DFT results

Task: estimate the r²SCAN result for the Rh_Ir defect in orthorhombic La3IrO7 [Cmcm] (1 in 4).
Answer: density of states within about 0.4 eV of the Fermi level 0.220 states/eV per atom, spin polarisation near the Fermi level -79.51 %, net spin moment of the cell 8 μB and largest spin moment on one atom 1.084 μB

Task: estimate the r2SCAN+SOC result for BaLaTi2O6 [P4/mmm].
Answer: density of states within about 0.4 eV of the Fermi level 0.278 states/eV per atom

Q: What does r²SCAN give for the Mg_Zn[0] defect in rhombohedral Mg5Zn [R32] (48-atom cell) (remark: doubtful)?
A: The density of states within about 0.4 eV of the Fermi level is 0.308 states/eV per atom.

Q: What does rVV10 give for a two-dimensional crystal of ordered HfVS2Te0.5Se1.5?
A: The density of states within about 0.4 eV of the Fermi level is 0.530 states/eV per atom, the spin polarisation near the Fermi level is 74.30 % and the largest spin moment on one atom is 1.225 μB.

Q: What does DFT-LDA give for the W_Co defect in L12 VCo3 (1 in 24)?
A: The density of states within about 0.4 eV of the Fermi level is 1.070 states/eV per atom.

Q: What does DFT-LDA give for the V_P[0] defect in trigonal Ga3PSb2 [P3m1] (24-atom cell)?
A: The density of states within about 0.4 eV of the Fermi level is 0.286 states/eV per atom.

Q: What does r2SCAN+D3(BJ) give for Hf2WTiO8 [C2]?
A: The density of states within about 0.4 eV of the Fermi level is 0.290 states/eV per atom, the spin polarisation near the Fermi level is 83.74 % and the largest spin moment on one atom is 0.882 μB.

Q: What does GGA-PBEsol give for orthorhombic Ti3AlO [Cmcm]?
A: The density of states within about 0.4 eV of the Fermi level is 0.630 states/eV per atom.

Q: What does DFT-LDA give for the V_Ni[0] defect in cubic Fe6NiGaN2 [Fm-3m] (40-atom cell)?
A: The density of states within about 0.4 eV of the Fermi level is 1.011 states/eV per atom, the spin polarisation near the Fermi level is -14.04 %, the net spin moment of the cell is 30.38 μB and the largest spin moment on one atom is 1.280 μB.

Task: estimate the r2SCAN+SOC result for the Sb_P defect in trigonal Ti4CP2N [P-3m1] (1 in 8).
Answer: density of states within about 0.4 eV of the Fermi level 0.418 states/eV per atom

Task: estimate the HSE result for tetragonal Ta8W [I4/mmm].
Answer: density of states within about 0.4 eV of the Fermi level 0.983 states/eV per atom

Task: estimate the HSE result for Al substituting for Zn in Y5AgZn2 [Fmmm] (1 in 8).
Answer: density of states within about 0.4 eV of the Fermi level 0.828 states/eV per atom